Within DFT (r2SCAN), In₄Mg₂SeS₇ (Cm) is found to have a total magnetic moment per atom of 0.00 μ_B/atom. Within r²SCAN+rVV10, W₃CsS₇ (C2) is found to have a total magnetic moment per atom of 0.00 μ_B/atom.